Simulation summary

Formula  Case  Method  Remark  Arrhenius desorption activation energy of the intact molecule at 250 °C [eV]  log10 of the molecular desorption rate constant in s⁻¹ at 150 °C  log10 of the molecular desorption rate constant in s⁻¹ at 250 °C  log10 of the molecular desorption rate constant in s⁻¹ at 350 °C
a-SiO2 slab with 4.1 surface OH per nm²  tetrakis(dimethylamido)hafnium adsorbed on a full inhibitor layer of dichlorodimethylsilane (bound by SiMe2Cl2 + H* → SiC2H6Cl* + HCl; 2.8 per nm²), less one molecule per cell,, A = 1.45 nm² per cell  transition-state theory on optB88-vdW//r2SCAN+rVV10  not checked against measurements; one patch of a glass that a learned potential made; the slab has a lower form; with estimated vibrations  0.98  7.4  9.6  11.1